Simulation summary

baddeleyite (zirconium(IV) oxide), Zn interstitial (Zn_i); r2SCAN with HSE06 band edges (remark: further charges may be stable); (0/2+) charge transition level above the VBM 4.09 eV; (0/2+) charge transition level below the CBM 1.12 eV
BaAl4S7 (space group Pmn21), Cl on S's site, site 2a at 0 0.86 0.52; hybrid DFT (HSE06); (1−/1+) charge transition level above the VBM 3.51 eV; (1−/1+) charge transition level below the CBM 0.64 eV
monoclinic zirconium(IV) molybdate (space group C2/m), Mo-on-Zr antisite defect (MoZr); r2SCAN+rVV10 with HSE06 band edges; (1+/2+) charge transition level above the VBM 2.55 eV; (1+/2+) charge transition level below the CBM 1.74 eV; (0/1+) charge transition level above the VBM 2.91 eV; (0/1+) charge transition level below the CBM 1.38 eV; (1−/0) charge transition level above the VBM 3.31 eV; (1−/0) charge transition level below the CBM 0.98 eV
hexagonal N2SeZr2 (space group P63/mmc), Se-on-N antisite defect (SeN); hybrid DFT (HSE06); (0/1+) charge transition level above the VBM 1.14 eV; (0/1+) charge transition level below the CBM 0.01 eV